Simulation summary

crystal	space group	system	theory	remark	result
amorphous La2Si2O7 network	-	one He atom, at one cell's bottleneck, in a ring of 4 La and 4 O atoms, centred 1.65 Å from the nearest atom of the undisturbed glass, closest contact He to O 2.08 Å	rev-vdW-DF2 on r²SCAN+rVV10 geometries	not checked against measurements; a learned potential made the glass; bonds of the glass change	barrier to permeation (highest point of the easiest path through the glass, relative to the free gas) 0.99 eV; barrier to diffusion (highest point of the easiest path through the glass, relative to the lowest site) 0.83 eV
otherwise H-covered Si(001)-2×1	-	band of the symmetric Si-H stretch of SiH3 bonded to Ge (2 modes per cell) at the reacting site after the step Si2H6(g) → SiH3* + SiH3* (at neighbouring atoms of two dimers in one row (bare Ge and bare Ge)), 2.4 nm² cell	r²SCAN+rVV10	not checked against measurements; the product may have lower forms	infrared intensity (per cell, field normal to the surface) 37 km/mol
HfSiO4	I41/amd	N on O's site next to interstitial H, in its lowest form at each charge	DFT-HSE06	not checked against measurements	change in formation energy at a hydrostatic volume change of -1.5% (charge 0) 68 meV; change in formation energy at a hydrostatic volume change of +1.5% (charge 0) -66 meV; change in formation energy at -2% biaxial strain in the (001) plane (charge 0) 136 meV; change in formation energy at +2% biaxial strain in the (001) plane (charge 0) -113 meV; change in formation energy at -1% strain under uniaxial stress along [100] in the most favourable orientation (charge 0) 11 meV; change in formation energy at +1% strain under uniaxial stress along [100] in the most favourable orientation (charge 0) -48 meV
gas-phase Ru(p-cymene)(chd) + CH3 ⟶ Ru(cyclo[C(CH(CH2)(CH3))CHCHC(CH3)CHCH])(chd) + CH4	-	chd: 1,3-cyclohexadiene, cymene: p-cymene	PW6B95-D3(BJ)//ωB97X-D3(BJ)	the same calculation in ωB97M-V missed its lab check on transition metals' reaction enthalpies	reaction enthalpy at 298 K -19.3 kJ/mol